Simulation summary

SnS-type phase of monolayer SnS, at +2% strain along the armchair axis with the other axis held, in a form that is relaxed from a start with the two planes slid opposite ways, and the metals close together between the chalcogens, on the polar form's lattice by DFT (r2SCAN) (remark: not checked against measurements) => ΔE vs. the polar structure 276.16 meV per 4-atom cell
XeF2 precursor or reactant on an unpassivated β-Ga2O3(010) surface, adsorbed as the whole molecule, 0.73 per square nanometre by rev-vdW-DF2//r²SCAN+rVV10 (remark: not checked against measurements; the surface is metastable, as it has a lower form; at best metastable, as a reacted form is lower in r2SCAN+rVV10) => binding energy to the surface (negative if bound) -0.96 eV
zinc-blende ZnS(110) with as many H2S as top-layer Zn, one in three dissociated to SH and H, surface Zn atom (bonded to 3 S, and to Cl of the adsorbate; 2.0 Å below the adsorbate-free surface's top heavy atom) beside reacted HCl (split into Cl (on Zn) and H (on S)), 0.82 nm⁻² coverage by PBEsol ΔSCF on r²SCAN+rVV10 geometries (remark: its lab check passed, but had no case like this; the surface is metastable, as it has a lower form; its calibration, in a metal, may not carry over; other products may be lower) => BE(Zn 2p3/2) relative to E_vac of the surface prior to adsorption (single-line experimental calibration) 1026.28 eV
GaN(10-10), with one F on each top Ga and one H on each top N, Cl atom (bonded to Ga of the surface; accepting an H bond from N) of reacted SiMe3Cl (split into C3H9FSi (with F from the slab, with no bond to the surface) and Cl (on Ga)), 1.01 nm⁻² coverage by r²SCAN ΔSCF on r²SCAN+rVV10 geometries (remark: not checked against measurements; other products may be lower) => core-level shift (CLS) of Cl 2p3/2 with respect to Cl bound to Si in the free chlorotrimethylsilane molecule -0.30 eV, initial-state part of the Cl 2p3/2 shift (relative to Cl bonded to Si in gaseous SiMe3Cl) 1.30 eV, final-state (screening) part of the Cl 2p3/2 shift (relative to Cl bonded to Si in gaseous SiMe3Cl) -1.60 eV
monoclinic zirconium dioxide (space group P21/c, monoclinic), La–Nb defect pair (La_Zr–Nb_Zr), charge -1, spin 1/2, about C1 symmetry, nucleus: Zr with 7 O at 2.06 to 2.27 Å, 3.4 Å from the atom with the most spin by hybrid DFT (HSE06) => spin-up minus spin-down electron count in the atom's Voronoi cell 0.007 electrons, s-orbital spin population in the atom's PAW sphere 0.002 electrons, Nd↑ − Nd↓ in the atom's PAW sphere 0.005 electrons
2×1-reconstructed Si(100) surface with each dimer atom capped by a single hydrogen atom, reaction Si-H* + PCl3 → Si-PCl2* + HCl (ligand exchange on a hydrogen-ended surface), in-plane supercell area of 1.18 nm² by transition-state theory on HSE06-D3(BJ)//r²SCAN+rVV10 with a CCSD(T) cluster correction (remark: not checked against measurements; a lower path may exist) => log10(k/s⁻¹) from the adsorbed state at 300 °C -7.0, log10(k/s⁻¹) from the adsorbed state at 400 °C -4.0
the reaction CH4* → CH3* + H* on Al-terminated γ-TiAl(110) precovered with 4.4 Al(CH3) per nm², 1.37 nm² cell by optB88-vdW//rev-vdW-DF2 (remark: not checked against measurements) => reaction energy relative to isolated adsorbed species, without coadsorbate interactions 0.59 eV
β-silicon carbide, Al–vacancy defect pair (Al_Si–V_C), 3C polytype, charge 0, spin 1/2, about Cs symmetry, nucleus: Si with 4 C at 1.88 to 1.90 Å, 3.04 Å from the atom with the most spin by DD-PBE0 on HSE06 geometries (remark: the isotropic part lacks core polarization) => ²⁹Si isotropic hyperfine coupling constant -17.0 MHz, ²⁹Si anisotropic hyperfine parameter b (with A∥ = a + 2b) -1.74 MHz
amorphous HfO2 surface with 6.7 nm⁻² OH, modified by OH→Cl replacement at 6.7 nm⁻², recoil ejection of HfCl from the surface, HfCl (bridging ligands included) given a 15.38 eV kick normal to and out of the surface, 3 Hf-O, 3 Hf-Cl and 1 Cl-Hf bonds to the surface, Hf lying 3.66 Å below the top atom, 1.19 nm² lateral cell, 0 K, one MD run, desorbing fragment = kicked atoms with retained ligands, minus any that broke loose by r²SCAN molecular dynamics (remark: may be off, as the trajectory didn't conserve energy well; a learned potential made the glass) => peak force opposing the fragment's departure 7.57 eV/Å, height gained by the departing fragment at the maximum pull-back force 0.81 Å
B(NH2)2–NHB(NH2)2 cluster model of boron nitride with its B–N bond cleaved by HF2⁻ in aqueous solution, explicit solvation by 3 further H2O, 1 mol dm⁻³ etchant, by an associative mechanism by ωB97M-V/SMD//B3LYP-D4 (remark: this method missed its lab check) => gas-phase electronic term ΔE‡_gas of the Gibbs energy of activation at 25 °C 14.1 kJ/mol, continuum solvation contribution to ΔG‡ at 25 °C -30.2 kJ/mol, zero-point energy contribution to the Gibbs free energy of activation at 25 °C 20.0 kJ/mol, thermal correction to ΔH‡ at 25 °C (ZPE not included) -1.7 kJ/mol, contribution of the entropy of activation to ΔG‡ at 25 °C (−TΔS‡) 56.5 kJ/mol
Si3Ge (P-4m2) with Te on 1.04% of the Si sites (3.8×10²⁰ cm⁻³), ordered alloy, periodic array of neutral dopants, site beside 2 Si and 2 Ge, at the undoped r2SCAN lattice, site symmetry mm2 by DFT (r2SCAN) (remark: not checked against measurements; another form is close in energy, and other methods may prefer it) => spin-orbit correction to the Fermi energy measured from the conduction band minimum of the undoped host with rigid bands at the same electron density 0.000 eV
COOH* → CO* + OH* on Al-terminated NiAl(100) by optB88-vdW//rev-vdW-DF2 (remark: not checked against measurements) => reaction energy relative to isolated adsorbed species, without coadsorbate interactions -1.42 eV